DFT results

| Compound | System | Theory | Remark | Result |
|---|---|---|---|---|
| a 3-atom Mg cluster on bare Si(100), with buckled dimers (p(2×2)) | lowest form found, unreacted with the surface | rev-vdW-DF2 | the same calculation in r2SCAN+rVV10 missed its lab check; may include a change of the surface itself; a cluster fell apart in this method; the heaped form may be barely stable, or a saddle | binding energy per atom against isolated adatoms (positive if bound) -0.08 eV; energy to detach one atom as an isolated adatom 0.02 eV |
| a 4-atom Mn cluster on bare TiC(100) | lowest form found, unreacted with the surface | DFT (PBEsol) | the same calculation in r2SCAN+rVV10 missed its lab check | binding energy per atom against isolated adatoms (positive if bound) 1.06 eV; energy to detach one atom as an isolated adatom 2.07 eV; binding energy per atom against free atoms (positive if bound) 3.52 eV; energy to split into adsorbed clusters of 2 and 2 atoms 2.38 eV |
| Ru_4 on clean monoclinic WO₃(001) | lowest form found, unreacted with the surface | rev-vdW-DF2 | the same calculation in r2SCAN+rVV10 missed its lab check; the flat form isn't level | binding energy per atom against isolated adatoms (positive if bound) 1.29 eV; energy per atom relative to the bulk metal 2.27 eV; binding energy per atom against free atoms (positive if bound) 4.89 eV; energy to split into adsorbed clusters of 2 and 2 atoms 2.13 eV |
| a 3-atom Mn cluster on bare β-Si3N4(0001) | lowest form found, unreacted with the surface | DFT (PBEsol) | the same calculation in r2SCAN+rVV10 missed its lab check; an atom lies within the surface; a cluster changed between flat and heaped in this method; the surface is metastable, as it has a lower form | binding energy per atom against isolated adatoms (positive if bound) -0.41 eV; energy to detach one atom as an isolated adatom -0.38 eV; binding energy per atom against free atoms (positive if bound) 4.38 eV |
| rhenium cluster (n = 2) on a monolayer WS₂ support | lowest form found, unreacted with the surface | rev-vdW-DF2 | the same calculation in r2SCAN+rVV10 missed its lab check; the intact adatom is only metastable; rests on an intact structure that is metastable against reacting with the surface | binding energy per atom against isolated adatoms (positive if bound) 1.80 eV; energy to detach one atom as an isolated adatom 3.60 eV |
| a 6-atom Bi cluster on a free monolayer of MoS2, with one top S in 16 missing | lowest form found, unreacted with the surface | DFT (PBEsol) | the same calculation in r2SCAN+rVV10 missed its lab check; each separated part has a vacancy of its own | binding energy per atom against isolated adatoms (positive if bound) -0.66 eV; energy to detach one atom as an isolated adatom -0.52 eV; energy to split into adsorbed clusters of 4 and 2 atoms 0.91 eV; energy to split into adsorbed clusters of 3 and 3 atoms 1.71 eV |
| a 2-atom Cu cluster on bare NiSi(010), in the setting Pnma, whose b is the shortest axis | lowest form found, including any reaction with the surface | RPBE | the same calculation in r2SCAN+rVV10 missed its lab check; may include a change of the surface itself; it reacts with the surface, and a lower structure may well be missing; the thin slab distorts; the surface is metastable, as it has a lower form | binding energy per atom against isolated adatoms (positive if bound) -0.12 eV |
| Zn_5 on Mo(110)-(2×1)-O (0.5 ML, threefold hollow sites) | lowest form found, unreacted with the surface | r2SCAN+rVV10 | this method missed its lab check; a larger cell may hold a lower, longer shape; the flat form isn't level | binding energy per atom against isolated adatoms (positive if bound) 0.27 eV; energy per atom relative to the bulk metal 0.33 eV; binding energy per atom against free atoms (positive if bound) 1.35 eV; energy to split into adsorbed clusters of 3 and 2 atoms 0.10 eV |
| cluster of 4 Bi atoms on the bare InP(110) surface | lowest form found, unreacted with the surface | DFT (PBEsol) | the same calculation in r2SCAN+rVV10 missed its lab check | binding energy per atom against isolated adatoms (positive if bound) 0.77 eV; energy to detach one atom as an isolated adatom 1.61 eV; binding energy per atom against free atoms (positive if bound) 2.91 eV; energy to split into adsorbed clusters of 2 and 2 atoms 1.71 eV |
| a 6-atom Nb cluster on bare GaAs(110) | lowest form found, unreacted with the surface | DFT (PBEsol) | the same calculation in r2SCAN+rVV10 missed its lab check; an atom lies within the surface; a larger cell may hold a lower, longer shape; rests on an intact structure that is metastable against reacting with the surface | binding energy per atom against isolated adatoms (positive if bound) 1.26 eV; energy to detach one atom as an isolated adatom 1.21 eV; energy per atom relative to the bulk metal 1.27 eV; energy to split into adsorbed clusters of 4 and 2 atoms 2.09 eV; energy to split into adsorbed clusters of 3 and 3 atoms -0.37 eV |
| a 2-atom Pd cluster on monolayer 1T-HfS2 | lowest form found, unreacted with the surface | r2SCAN+rVV10 | this method missed its lab check; rests on an intact structure that is metastable against reacting with the surface | binding energy per atom against isolated adatoms (positive if bound) -0.28 eV; energy to detach one atom as an isolated adatom -0.57 eV; binding energy per atom against free atoms (positive if bound) 3.39 eV |
| 5-atom Fe nucleus on a Rh(111) substrate | lowest form found, unreacted with the surface | RPBE | the same calculation in r2SCAN+rVV10 missed its lab check; its magnetic state differs between methods | binding energy per atom against isolated adatoms (positive if bound) 0.25 eV; energy to detach one atom as an isolated adatom 0.41 eV; energy per atom relative to the bulk metal 0.45 eV; binding energy per atom against free atoms (positive if bound) 3.82 eV; energy to split into adsorbed clusters of 3 and 2 atoms 0.61 eV |
| a 5-atom Fe cluster on Ta(110) | lowest form found, unreacted with the surface | RPBE | the same calculation in r2SCAN+rVV10 missed its lab check | binding energy per atom against isolated adatoms (positive if bound) 0.13 eV; energy to detach one atom as an isolated adatom 0.17 eV; energy per atom relative to the bulk metal 0.16 eV; binding energy per atom against free atoms (positive if bound) 4.11 eV; energy to split into adsorbed clusters of 3 and 2 atoms 0.30 eV |
| 4-atom Al cluster on bare C54-TiSi₂(001) | lowest form found, unreacted with the surface | DFT (PBEsol) | the same calculation in r2SCAN+rVV10 missed its lab check; rests on an intact structure that is metastable against reacting with the surface; the thin slab distorts; the surface is metastable, as it has a lower form | binding energy per atom against isolated adatoms (positive if bound) 0.44 eV; energy to detach one atom as an isolated adatom 0.50 eV |
| W_3 on clean monoclinic ZrO₂(1̄11) | lowest form found, unreacted with the surface | r2SCAN+rVV10 | this method missed its lab check; rests on an intact structure that is metastable against reacting with the surface | binding energy per atom against isolated adatoms (positive if bound) 2.21 eV; energy to detach one atom as an isolated adatom 3.65 eV; energy per atom relative to the bulk metal 3.70 eV; binding energy per atom against free atoms (positive if bound) 4.65 eV |
| Mg_2 on OH-covered monoclinic HfO₂(1̄11) (terminal OH: 2.3 nm⁻², bridging OH: 2.3 nm⁻²) | lowest form found, unreacted with the surface | HSE06+D3(BJ)//r2SCAN+rVV10 | the same calculation in r2SCAN+rVV10 missed its lab check; may include a change of the surface itself | binding energy per atom against isolated adatoms (positive if bound) 0.32 eV; energy to detach one atom as an isolated adatom 0.64 eV; binding energy per atom against free atoms (positive if bound) 1.06 eV |
| a 5-atom Zn cluster on Ir(111) | lowest form found, unreacted with the surface | DFT (PBEsol) | the same calculation in r2SCAN+rVV10 missed its lab check | binding energy per atom against isolated adatoms (positive if bound) 0.15 eV; energy per atom relative to the bulk metal -0.50 eV; binding energy per atom against free atoms (positive if bound) 2.09 eV; energy to split into adsorbed clusters of 3 and 2 atoms 0.39 eV |
| a 2-atom Zn cluster on bare NiAl(110) | lowest form found, unreacted with the surface | r2SCAN+rVV10 | this method missed its lab check | binding energy per atom against isolated adatoms (positive if bound) 0.02 eV; energy to detach one atom as an isolated adatom 0.04 eV; energy per atom relative to the bulk metal 0.15 eV; binding energy per atom against free atoms (positive if bound) 1.54 eV |
| 4-atom Mg cluster on TiN(111) capped by 1 ML O occupying the N sites of the following layer | lowest form found, unreacted with the surface | r2SCAN+rVV10 | this method missed its lab check; an idealized termination | binding energy per atom against isolated adatoms (positive if bound) -0.35 eV; energy to detach one atom as an isolated adatom -0.72 eV; energy per atom relative to the bulk metal -0.60 eV; binding energy per atom against free atoms (positive if bound) 2.42 eV; energy to split into adsorbed clusters of 2 and 2 atoms -0.57 eV |
| 5-atom Ti nucleus on an Ag(111) substrate | lowest form found, unreacted with the surface | DFT (PBEsol) | the same calculation in r2SCAN+rVV10 missed its lab check | binding energy per atom against isolated adatoms (positive if bound) 1.27 eV; energy to detach one atom as an isolated adatom 1.59 eV; energy per atom relative to the bulk metal 1.46 eV; binding energy per atom against free atoms (positive if bound) 4.36 eV; energy to split into adsorbed clusters of 3 and 2 atoms 1.65 eV |
| Bi_3 adsorbed on pristine CoSi₂(111) with an outermost Si-Co-Si trilayer | lowest form found, unreacted with the surface | RPBE | the same calculation in r2SCAN+rVV10 missed its lab check; a larger cell may hold a lower, longer shape | binding energy per atom against isolated adatoms (positive if bound) -0.20 eV; energy to detach one atom as an isolated adatom 0.08 eV; binding energy per atom against free atoms (positive if bound) 2.92 eV |
| 6-atom Sn nanocluster on the (101) face of α-cristobalite SiO₂ carrying 2.4 Me3SiO groups/nm² and 2.4 OH groups/nm² | lowest form found, unreacted with the surface | r2SCAN+rVV10 | this method missed its lab check; an atom lies within the surface; may include a change of the surface itself; includes the cost of raising sunken adatoms to the surface | binding energy per atom against isolated adatoms (positive if bound) 2.07 eV; energy to detach one atom as an isolated adatom 2.91 eV |
| cobalt cluster (n = 6) on a bare alpha-phase MoO₃(010) substrate | lowest form found, unreacted with the surface | HSE06+D3(BJ)//r2SCAN+rVV10 | the same calculation in r2SCAN+rVV10 missed its lab check; an atom lies within the surface; includes the cost of raising sunken adatoms to the surface; the program warned about an electronic state; the flat form isn't level | binding energy per atom against isolated adatoms (positive if bound) -0.72 eV |
| cluster of 6 Nb atoms on the bare GaN(101̄0) surface | lowest form found, unreacted with the surface | rev-vdW-DF2 | the same calculation in r2SCAN+rVV10 missed its lab check; the intact adatom is only metastable; a larger cell may hold a lower, longer shape; rests on an intact structure that is metastable against reacting with the surface; the flat form isn't level | binding energy per atom against isolated adatoms (positive if bound) 0.49 eV; energy to detach one atom as an isolated adatom 0.73 eV |
| a 4-atom Ta cluster on Pt(111) | lowest form found, unreacted with the surface | RPBE | the same calculation in r2SCAN+rVV10 missed its lab check; rests on an intact structure that is metastable against reacting with the surface | binding energy per atom against isolated adatoms (positive if bound) -0.51 eV; energy to detach one atom as an isolated adatom -0.36 eV; energy per atom relative to the bulk metal 0.53 eV; binding energy per atom against free atoms (positive if bound) 6.94 eV; energy to split into adsorbed clusters of 2 and 2 atoms -0.17 eV |
| a 4-atom Sb cluster on Ru(0001), with a full layer of H in fcc hollows | lowest form found, unreacted with the surface | RPBE | the same calculation in r2SCAN+rVV10 missed its lab check; includes the adatoms' reaction with the surface's H | binding energy per atom against isolated adatoms (positive if bound) -0.14 eV; energy to detach one atom as an isolated adatom -0.33 eV |
| supported Mg_4 cluster on bare θ-TaN(0001), Ta-terminated | lowest form found, unreacted with the surface | RPBE | the same calculation in r2SCAN+rVV10 missed its lab check | binding energy per atom against isolated adatoms (positive if bound) -0.08 eV; energy to detach one atom as an isolated adatom -0.15 eV; energy per atom relative to the bulk metal -0.52 eV; binding energy per atom against free atoms (positive if bound) 1.85 eV; energy to split into adsorbed clusters of 2 and 2 atoms -0.08 eV |
| In_n cluster (n = 4) on a clean wurtzite ZnO(101̄0) slab | lowest form found, unreacted with the surface | HSE06+D3(BJ)//r2SCAN+rVV10 | the same calculation in r2SCAN+rVV10 missed its lab check; the program warned about an electronic state | binding energy per atom against isolated adatoms (positive if bound) 0.32 eV |
| a 5-atom Al cluster on monolayer MoTe2 | lowest form found, unreacted with the surface | DFT (PBEsol) | the same calculation in r2SCAN+rVV10 missed its lab check; the program warned about an electronic state | binding energy per atom against isolated adatoms (positive if bound) 0.79 eV; energy to detach one atom as an isolated adatom 1.07 eV; energy per atom relative to the bulk metal 1.45 eV; binding energy per atom against free atoms (positive if bound) 2.36 eV; energy to split into adsorbed clusters of 3 and 2 atoms 2.17 eV |
| a 3-atom Fe cluster on 4H-SiC(0001), with one H on each top Si atom | lowest form found, including any reaction with the surface | DFT (PBEsol) | the same calculation in r2SCAN+rVV10 missed its lab check; it reacts with the surface, and a lower structure may well be missing | binding energy per atom against isolated adatoms (positive if bound) 0.63 eV; energy per atom relative to the bulk metal 2.03 eV; binding energy per atom against free atoms (positive if bound) 3.63 eV |
| 2-atom Zn nanocluster on ML h-BN | lowest form found, unreacted with the surface | HSE06+D3(BJ)//r2SCAN+rVV10 | the same calculation in r2SCAN+rVV10 missed its lab check | binding energy per atom against isolated adatoms (positive if bound) 0.04 eV; energy to detach one atom as an isolated adatom 0.09 eV; binding energy per atom against free atoms (positive if bound) 0.27 eV |
| a 2-atom Bi cluster on W(110), with half a layer of O in threefold hollows (2×1) | lowest form found, unreacted with the surface | r2SCAN+rVV10 | this method missed its lab check | binding energy per atom against isolated adatoms (positive if bound) -0.04 eV; energy to detach one atom as an isolated adatom -0.07 eV; binding energy per atom against free atoms (positive if bound) 2.97 eV |